DFT results

formula	symmetry	functional	net spin magnetisation M<sub>spin</sub> of the non-4f electrons with SOC [μB per formula unit]
Tm3Sb	P42/n	r2SCAN+rVV10	0.65
Er<sub>7</sub>Ni<sub>2</sub>Te<sub>2</sub>	Imm2	r2SCAN meta-GGA	0.64
Sm<sub>3</sub>Ir	Pnma	r2SCAN meta-GGA	0.15